With PET-MAD-S 1.6 (machine-learned potential), we obtain for BeCd4Te6Zn (#8) a transverse speed of sound in a polycrystal of 1.744 km/s and an elastic Debye temperature of 184.2 K.
Calculations on Ni7Pd2PtRu2 (#107) with PET-OMat-S (machine-learned potential) yield a transverse speed of sound in a polycrystal of 2.843 km/s and an elastic Debye temperature of 407.6 K.
Calculations on ordered Na0.5Li2.5TeF (#139) with GGA-PBEsol yield a transverse speed of sound in a polycrystal of 2.755 km/s and an elastic Debye temperature of 363.2 K.
Calculations on ordered LuAl0.25Ga0.75C (#8) with PET-MAD-S 1.6 (machine-learned potential) yield a transverse speed of sound in a polycrystal of 3.191 km/s and an elastic Debye temperature of 424.6 K.
With SevenNet-l3i5+D3(BJ) (machine-learned potential), we obtain for ordered Hf0.25Ti0.75Se2 (#1) a transverse speed of sound in a polycrystal of 2.043 km/s and an elastic Debye temperature of 249.6 K.
With GGA-PBEsol, we obtain for CaCdV2O7 (C2) a transverse speed of sound in a polycrystal of 2.704 km/s and an elastic Debye temperature of 373.3 K.
Calculations on CrPdV2 (#40) with SevenNet-l3i5 (machine-learned potential) yield a transverse speed of sound in a polycrystal of 2.214 km/s and an elastic Debye temperature of 313.5 K.
With MACE-MPA-0 (machine-learned potential), we obtain for AgAl15Ni2Ti3 (#8) a transverse speed of sound in a polycrystal of 2.962 km/s and an elastic Debye temperature of 395.1 K.
With SevenNet-0 (machine-learned potential), we obtain for Ir2NiV3 (#12) (remark: doubtful: it relaxed to a cell whose proportions differ from the given one's by over 8%) a transverse speed of sound in a polycrystal of 1.743 km/s and an elastic Debye temperature of 249.2 K.
With EAM (force field), we obtain for CoFe3Ni12 (#38) a transverse speed of sound in a polycrystal of 2.886 km/s and an elastic Debye temperature of 431.4 K.
Calculations on CuInSSe (#9) with PET-OMat-S (machine-learned potential) yield a transverse speed of sound in a polycrystal of 2.110 km/s and an elastic Debye temperature of 245.9 K.
Calculations on AgAuPd2Pt7 (#8) with PET-OMat-S (machine-learned potential) yield a transverse speed of sound in a polycrystal of 1.575 km/s and an elastic Debye temperature of 211.1 K.